Relaxed structures from a DFT study of atomic N adsorbed on Al-terminated Ni2Al3(10-11)

They can include metastable forms and reference structures, such as a clean host or a free molecule. Learned potentials proposed many of the starting structures, and made any amorphous part.

A slab (Al60NNi30), relaxed in rev-vdW-DF2 with the first 50 atoms held:
91
Lattice="11.7163 0 0 -5.5533 10.3166 0 0 0 22.5" pbc="T T F"
Al 5.361 1.13 6
Al 1.908 3.193 6
Al -1.546 5.256 6
Al 6.716 7.32 6
Al 3.262 9.383 6
Al 2.685 0.572 6.107
Al 8.154 1.882 6.054
Al -0.769 2.635 6.107
Al 4.7 3.946 6.054
Al 7.493 4.698 6.107
Al 1.246 6.009 6.054
Al 4.039 6.762 6.107
Al -2.208 8.072 6.054
Al 0.585 8.825 6.107
Al 6.055 10.136 6.054
Ni 9.837 0.777 7.418
Ni 6.383 2.841 7.418
Ni 2.929 4.904 7.418
Ni -0.524 6.967 7.418
Ni -3.978 9.031 7.418
Ni 7.162 0.221 7.528
Ni 3.708 2.284 7.528
Ni 0.254 4.348 7.528
Ni -3.2 6.411 7.528
Ni 5.063 8.474 7.528
Al 2.598 0.427 8.839
Al -0.856 2.49 8.839
Al 7.407 4.553 8.839
Al 3.953 6.617 8.839
Al 0.499 8.68 8.839
Al 5.391 1.179 8.892
Al 8.184 1.932 8.946
Al 1.937 3.243 8.892
Al 4.73 3.995 8.946
Al -1.517 5.306 8.892
Al 1.276 6.059 8.946
Al 6.746 7.369 8.892
Al -2.178 8.122 8.946
Al 3.292 9.433 8.892
Al 6.085 10.185 8.946
Ni 7.074 0.074 10.257
Ni 3.62 2.138 10.257
Ni 0.166 4.201 10.257
Ni -3.287 6.264 10.257
Ni 4.975 8.328 10.257
Ni 0.945 1.582 10.366
Ni 9.207 3.645 10.366
Ni 5.753 5.708 10.366
Ni 2.299 7.771 10.366
Ni -1.155 9.835 10.366
Al 8.108 1.787 11.642
Al 4.639 3.859 11.642
Al 1.199 5.928 11.642
Al -2.257 7.99 11.643
Al 6.007 10.055 11.642
Al 2.608 0.453 11.713
Al -0.838 2.507 11.714
Al 7.414 4.566 11.694
Al 3.96 6.64 11.714
Al 0.517 8.701 11.713
Al 5.414 1.218 11.767
Al 1.955 3.282 11.772
Al -1.482 5.345 11.762
Al 6.764 7.419 11.762
Al 3.318 9.467 11.772
Ni 0.818 1.408 13.206
Ni 9.091 3.449 13.182
Ni 5.636 5.513 13.182
Ni 2.207 7.578 13.206
Ni -1.261 9.657 13.213
Ni 9.907 0.843 13.278
Ni 6.424 2.909 13.284
Ni 2.955 4.996 13.277
Ni -0.466 7.063 13.251
Ni -3.921 9.127 13.25
Al 8.006 1.589 14.422
Al 4.512 3.676 14.422
Al 7.511 4.729 14.421
Al 1.037 5.75 14.438
Al -2.348 7.837 14.436
Al 5.927 9.829 14.438
Al 2.703 0.643 14.477
Al 5.345 1.103 14.488
Al -0.767 2.732 14.485
Al 1.862 3.188 14.478
Al -1.661 5.31 14.453
Al 4.124 6.809 14.485
Al 6.818 7.244 14.453
Al 0.64 8.875 14.476
Al 3.28 9.341 14.478
N -3.281 6.275 15.071

A slab (Al60NNi30), relaxed in rev-vdW-DF2 with the first 50 atoms held:
91
Lattice="11.7163 0 0 -5.5533 10.3166 0 0 0 22.5" pbc="T T F"
Al 5.361 1.13 6
Al 1.908 3.193 6
Al -1.546 5.256 6
Al 6.716 7.32 6
Al 3.262 9.383 6
Al 2.685 0.572 6.107
Al 8.154 1.882 6.054
Al -0.769 2.635 6.107
Al 4.7 3.946 6.054
Al 7.493 4.698 6.107
Al 1.246 6.009 6.054
Al 4.039 6.762 6.107
Al -2.208 8.072 6.054
Al 0.585 8.825 6.107
Al 6.055 10.136 6.054
Ni 9.837 0.777 7.418
Ni 6.383 2.841 7.418
Ni 2.929 4.904 7.418
Ni -0.524 6.967 7.418
Ni -3.978 9.031 7.418
Ni 7.162 0.221 7.528
Ni 3.708 2.284 7.528
Ni 0.254 4.348 7.528
Ni -3.2 6.411 7.528
Ni 5.063 8.474 7.528
Al 2.598 0.427 8.839
Al -0.856 2.49 8.839
Al 7.407 4.553 8.839
Al 3.953 6.617 8.839
Al 0.499 8.68 8.839
Al 5.391 1.179 8.892
Al 8.184 1.932 8.946
Al 1.937 3.243 8.892
Al 4.73 3.995 8.946
Al -1.517 5.306 8.892
Al 1.276 6.059 8.946
Al 6.746 7.369 8.892
Al -2.178 8.122 8.946
Al 3.292 9.433 8.892
Al 6.085 10.185 8.946
Ni 7.074 0.074 10.257
Ni 3.62 2.138 10.257
Ni 0.166 4.201 10.257
Ni -3.287 6.264 10.257
Ni 4.975 8.328 10.257
Ni 0.945 1.582 10.366
Ni 9.207 3.645 10.366
Ni 5.753 5.708 10.366
Ni 2.299 7.771 10.366
Ni -1.155 9.835 10.366
Al 8.106 1.807 11.64
Al 1.203 5.931 11.64
Al 2.625 0.472 11.742
Al -0.86 2.498 11.709
Al 4.624 3.817 11.669
Al 7.465 4.577 11.72
Al 3.946 6.679 11.72
Al 6.785 7.436 11.734
Al -2.249 7.985 11.657
Al 0.508 8.68 11.709
Al 5.998 10.057 11.657
Al 5.431 1.2 11.764
Al 1.936 3.288 11.764
Al -1.48 5.337 11.793
Al 3.301 9.48 11.793
Ni 5.668 5.566 12.938
Ni 0.838 1.404 13.215
Ni 6.415 2.918 13.241
Ni 2.982 4.968 13.241
Ni -1.26 9.656 13.215
Ni 9.888 0.868 13.292
Ni 9.072 3.435 13.275
Ni -0.468 7.054 13.292
Ni 2.179 7.553 13.275
Ni -3.927 9.116 13.26
Al 7.894 1.48 14.373
Al -0.656 2.807 14.439
Al 1.016 5.589 14.373
Al 0.684 9.006 14.439
Al 5.205 1.243 14.456
Al 2.082 3.109 14.456
Al 7.401 4.71 14.523
Al -1.691 5.291 14.508
Al 4.093 6.685 14.523
Al 6.714 7.318 14.451
Al -2.361 7.829 14.458
Al 3.362 9.272 14.508
Al 5.914 9.887 14.458
Al 2.666 0.541 14.556
Al 4.734 4.002 14.556
N 5.761 5.721 15.082
